Within r²SCAN+rVV10, the etch step *PH2 + *PH → *P + PH3(g) (PH3 forming from PH2 and a neighbouring PH; once the site has reacted with 3 HBr) on clean InP(110) (A = 1.47 nm² per surface cell) (remark: the reference surface relaxed to a lower form; the saddle covers only a later part of the step) is found to have a r(P-H) at the TS, bond formed of 1.72 Å, a phosphorus-hydrogen distance in the transition-state geometry, for the bond that breaks of 1.76 Å, a P-In distance at the transition state, a bond that the reaction breaks, shorter of two of 2.58 Å, a r‡(P-In), longer of two cleaved bonds of 5.15 Å and a lower bound on ν‡, the imaginary frequency at the saddle point of 768 1/cm.